First-principles data

Calculations on a surface Zn atom (bonded to 4 O; 1.3 Å below the adsorbate-free surface's top heavy atom; one of 3 alike) beside reacted HCOOH (split into OH (on Zn) and CHO (on O and Zn)) on hydroxylated (0001) surface of wurtzite ZnO with 5.6 bridging OH groups per nm² (at a coverage of 0.92/nm²) with r²SCAN on r²SCAN+rVV10 geometries (remark: the slab has an unscreened polarization field; other products may be lower) yield a Bader charge of Zn (ground state) of 1.29 e, a Bader charge of Zn (with the core hole, counting its charge) of 1.86 e and a range of the initial-state Zn 2p3/2 shifts over the like atoms (highest less lowest) of 0.13 eV.